Computed values

- AlZn₂Cu₅ [I4/mmm], (100) surface plane, 7.4 Å thick film: HSE12s vacuum work function 4.26 eV